Simulation summary

* borophosphosilicate glass with three B and two P to 14 Si (modelled as Si28B6P4O75), reaction B-O + CH3OH → B-OCH3 + H-O of one molecule with one B-O bond, at one 1.37 Å bond picked for a low transition state, with the attacked B bonded to 3 O, and the leaving O to 1 B and 1 Si at an angle of 125° to the bond: r2SCAN+rVV10 (remark: this method missed its lab check on reaction energies; the glass is a bond-switching model) ΔG of reaction at 25 °C, 1 bar per gas 0.34 eV, ΔG of reaction at 400 °C, 1 bar per gas 0.98 eV, ΔG of reaction at 900 °C, 1 bar per gas 1.80 eV
* a-Si2N2O, reaction Si-O + CH3OH → Si-OCH3 + H-O of one molecule with one Si-O bond, for one representative 1.64 Å Si–O bond, attacked Si coordinated by 1 O and 3 N, leaving O by 2 Si, Si–O–Si angle 128°: r2SCAN+rVV10 (remark: this method missed its lab check on reaction energies; a learned potential made the glass; other bonds change too; the attacked bond doesn't fully break) ΔG of reaction at 25 °C, 1 bar per gas 2.68 eV, ΔG of reaction at 400 °C, 1 bar per gas 3.46 eV, ΔG of reaction at 900 °C, 1 bar per gas 4.44 eV
* a-Na2Si2O5, reaction Si-O + HF → Si-F + H-O of one molecule with one Si-O bond, representative scissile bond of 1.64 Å, attacked Si center 4-fold coordinated by O, departing O 2-fold by Si with a bond angle of 130°: r2SCAN+rVV10 (remark: this method missed its lab check on reaction energies; a learned potential made the glass; other bonds change too; the search is unsure in glasses with a metal) ΔG of reaction at 25 °C, 1 bar per gas 0.61 eV, ΔG of reaction at 400 °C, 1 bar per gas 1.20 eV, ΔG of reaction at 900 °C, 1 bar per gas 1.97 eV
* a-GeSe2, reaction Ge-Se + NH3 → Ge-NH2 + H-Se of one molecule with one Ge-Se bond, at one 2.4 Å bond picked for a low product, with the attacked Ge bonded to 4 Se, and the leaving Se to 1 Se and 1 Ge at an angle of 108° to the bond: r2SCAN+rVV10 (remark: this method missed its lab check on reaction energies; a learned potential made the glass) ΔG of reaction at 25 °C, 1 bar per gas 0.40 eV, ΔG of reaction at 400 °C, 1 bar per gas 0.94 eV, ΔG of reaction at 900 °C, 1 bar per gas 1.61 eV
* amorphous MgAl2O4, reaction Al-O + HF → Al-F + H-O of one molecule with one Al-O bond, at one 1.74 Å bond picked as typical, with the attacked Al bonded to 4 O, and the leaving O to 2 Al and 1 Mg at angles of 94° and 122° to the bond: r2SCAN+rVV10 (remark: this method missed its lab check on reaction energies; a learned potential made the glass; other bonds change too; the search is unsure in glasses with a metal; the molecule falls apart with no barrier; the attacked bond doesn't fully break; includes a lasting rearrangement of the glass) ΔG of reaction at 25 °C, 1 bar per gas 0.16 eV, ΔG of reaction at 400 °C, 1 bar per gas 0.73 eV, ΔG of reaction at 900 °C, 1 bar per gas 1.46 eV
* a-GeSe, reaction Ge-Se + CH3OH → Ge-OCH3 + H-Se of one molecule with one Ge-Se bond, one typical site, bond length 2.42 Å, attacked Ge bound to 3 Se and 1 Ge, leaving Se bound to 2 Ge with a bond angle of 93°: r2SCAN+rVV10 (remark: this method missed its lab check on reaction energies; a learned potential made the glass; other bonds change too) ΔG of reaction at 25 °C, 1 bar per gas 2.20 eV, ΔG of reaction at 400 °C, 1 bar per gas 2.87 eV, ΔG of reaction at 900 °C, 1 bar per gas 3.71 eV
* hydrogenated a-SiCN containing 21 atom % H (Si46N32C26H28 supercell), reaction Si-H + H2 → Si-H + H2 of one molecule with one Si-H bond, single representative site, d(Si–H) = 1.46 Å, attacked Si coordination: 1 H + 3 N, leaving H coordination: 1 Si: r2SCAN+rVV10 (remark: this method missed its lab check on reaction energies; the glass is a bond-switching model; this glass's gap and easiest reactions may be those of defects; an exchange, so it measures only a rearrangement of the glass) change in Gibbs free energy for reaction plus byproduct release to the gas at 1 bar per gaseous species and 25 °C 0.00 eV, change in Gibbs free energy for reaction plus byproduct release to the gas at 1 bar per gaseous species and 400 °C 0.00 eV, change in Gibbs free energy for reaction plus byproduct release to the gas at 1 bar per gaseous species and 900 °C 0.00 eV
* a-Y2O3, reaction Y-O + NH3 → Y-NH2 + H-O of one molecule with one Y-O bond, low-product bond of 2.33 Å, the attacked Y in 7-fold O coordination, the leaving O in 4-fold Y coordination at 103°, 132° and 139° to the bond: r2SCAN+rVV10 (remark: this method missed its lab check on reaction energies; a learned potential made the glass; other bonds change too; the search is unsure in glasses with a metal; includes a lasting rearrangement of the glass) ΔG of reaction at 25 °C, 1 bar per gas -0.07 eV, ΔG of reaction at 400 °C, 1 bar per gas 0.59 eV, ΔG of reaction at 900 °C, 1 bar per gas 1.41 eV
* a-Hf2Si2O5N2, reaction Si-O + HCl → Si-Cl + H-O of one molecule with one Si-O bond, for one representative 1.67 Å Si–O bond, attacked Si coordinated by 2 O and 2 N, leaving O by 2 Si, Si–O–Si angle 129°: r2SCAN+rVV10 (remark: this method missed its lab check on reaction energies; a learned potential made the glass; other bonds change too; the search is unsure in glasses with a metal) ΔG of reaction at 25 °C, 1 bar per gas 1.42 eV, ΔG of reaction at 400 °C, 1 bar per gas 2.03 eV, ΔG of reaction at 900 °C, 1 bar per gas 2.82 eV
* a-AlN, reaction Al-N + CH3OH → Al-OCH3 + H-N of one molecule with one Al-N bond, one representative bond of length 1.89 Å between the attacked Al (bound to 4 N) and the departing N (bound to 4 Al, at 100°, 121° and 122° to the bond): r2SCAN+rVV10 (remark: this method missed its lab check on reaction energies; a learned potential made the glass; other bonds change too; the search is unsure in glasses with a metal; the molecule falls apart with no barrier; the attacked bond doesn't fully break) ΔG of reaction at 25 °C, 1 bar per gas 5.87 eV, ΔG of reaction at 400 °C, 1 bar per gas 6.68 eV, ΔG of reaction at 900 °C, 1 bar per gas 7.72 eV
* amorphous Si-O-C network in which 9% of the atoms are C and none are H (model stoichiometry Si42C10O64), reaction Si-O + H2S → Si-SH + H-O of one molecule with one Si-O bond, single reaction site chosen for low ETS and low E_product, 1.67 Å bond, first shell of attacked Si: 4 O, of leaving O: 2 Si, θ(Si–O–Si) = 133°: r2SCAN+rVV10 (remark: this method missed its lab check on reaction energies; the glass is a bond-switching model) ΔG of reaction at 25 °C, 1 bar per gas -0.29 eV, ΔG of reaction at 400 °C, 1 bar per gas 0.29 eV, ΔG of reaction at 900 °C, 1 bar per gas 1.02 eV
* a-HfSiO4, reaction Hf-O + H2S → Hf-SH + H-O of one molecule with one Hf-O bond, breaking one 2.09 Å bond, chosen for its low saddle-point energy, between an attacked Hf with 6 O ligands and a leaving O linking 3 Hf at 97° and 151° to the bond: r2SCAN+rVV10 (remark: this method missed its lab check on reaction energies; a learned potential made the glass; other bonds change too; the search is unsure in glasses with a metal; the attacked bond doesn't fully break) ΔG of reaction at 25 °C, 1 bar per gas 0.25 eV, ΔG of reaction at 400 °C, 1 bar per gas 0.90 eV, ΔG of reaction at 900 °C, 1 bar per gas 1.72 eV